We ran HSE06 + spin-orbit coupling on In0.25Ga0.75As0.4375P0.5625/In0.25Al0.625Ga0.125As0.1875P0.8125 on GaAs(001) and found that its electron barrier from the first layer into the second is -0.00485 eV, its hole barrier from the first layer into the second is 0.431 eV, its calculated first layer's gap is 1.60 eV and its calculated second layer's gap is 2.02 eV.

We ran a dielectric-dependent hybrid + spin-orbit coupling on the junction between Ba0.5Pb0.5Hf0.25Sn0.75O3 and LaScO3, strained to Ba0.5Pb0.5Hf0.25Sn0.75O3 (001) (remark: this method failed a lab check: barrier for electrons) and found that its electron barrier from the first layer into the second is 1.82 eV.

We ran HSE06 + spin-orbit coupling on the junction between AlxGa1−xN (x = 0.625) and InxGa1−xN (x = 0.125), strained to Al0.625Ga0.375N (0001) and found that its electron barrier from the first layer into the second is -1.16 eV, its calculated first layer's gap is 4.61 eV and its calculated second layer's gap is 2.73 eV.

We ran a dielectric-dependent hybrid + spin-orbit coupling on the junction between β-AlGaO3 and β-(AlxGa1−x)2O3 (x = 0.625), strained to β-Al0.25Ga1.75O3 (−201) and found that its electron barrier from the first layer into the second is 0.190 eV, its calculated first layer's gap is 6.14 eV and its calculated second layer's gap is 6.44 eV.

We ran HSE06 + spin-orbit coupling on the junction between AlxGa1−xAs (x = 0.125) and AlP, strained to AlP (001) and found that its electron barrier from the first layer into the second is -0.580 eV, its hole barrier from the first layer into the second is 1.25 eV, its calculated first layer's gap is 1.58 eV and its calculated second layer's gap is 2.25 eV.

When the junction between GaAs1−xSbx (x = 0.5625) and InxAl1−xAs (x = 0.0625), strained to In0.125Al0.875As (001) is calculated with HSE06 + spin-orbit coupling, the electron barrier from the first layer into the second is -0.0393 eV, the hole barrier from the first layer into the second is 1.19 eV, the calculated first layer's gap is 0.786 eV and the calculated second layer's gap is 1.93 eV.

When the junction between InAs1−xPx (x = 0.75) and In0.3125Al0.6875As0.5P0.5, strained to InP (001) is calculated with HSE06 + spin-orbit coupling, the electron barrier from the first layer into the second is 0.479 eV, the hole barrier from the first layer into the second is 0.101 eV, the calculated first layer's gap is 1.09 eV and the calculated second layer's gap is 1.67 eV.

We ran HSE06 + spin-orbit coupling on the junction between Hg0.625Zn0.375S0.8125Te0.1875 and Zn0.0625Cd0.5Mg0.4375S, strained to Zn0.0625Cd0.9375S (001) and found that its electron barrier from the first layer into the second is 1.03 eV, its hole barrier from the first layer into the second is 1.06 eV, its calculated first layer's gap is 0.883 eV and its calculated second layer's gap is 2.97 eV.

When the junction between β-Al0.5In0.25Ga1.25O3 and β-(AlxGa1−x)2O3 (x = 0.375), strained to β-Al0.75Ga1.25O3 (−201) is calculated with a dielectric-dependent hybrid + spin-orbit coupling, the electron barrier from the first layer into the second is 0.396 eV, the calculated first layer's gap is 5.25 eV and the calculated second layer's gap is 5.95 eV.

When the junction between InxGa1−xSb (x = 0.4375) and In0.125Al0.875As0.375Sb0.625, strained to In0.125Al0.875Sb (001) is calculated with HSE06 + spin-orbit coupling, the electron barrier from the first layer into the second is 0.437 eV, the hole barrier from the first layer into the second is 0.500 eV, the calculated first layer's gap is 0.279 eV and the calculated second layer's gap is 1.22 eV.

When the junction between AlxGa1−xN (x = 0.625) and In0.125Al0.625Ga0.25N, strained to AlN (0001) is calculated with HSE06 + spin-orbit coupling, the electron barrier from the first layer into the second is -0.505 eV, the calculated first layer's gap is 4.69 eV and the calculated second layer's gap is 3.87 eV.

We ran HSE06 + spin-orbit coupling on the junction between In0.5625Ga0.4375As0.9375P0.0625 and In0.5Al0.5As0.5P0.5, strained to InP (001) and found that its electron barrier from the first layer into the second is 0.745 eV, its hole barrier from the first layer into the second is 0.371 eV, its calculated first layer's gap is 0.659 eV and its calculated second layer's gap is 1.78 eV.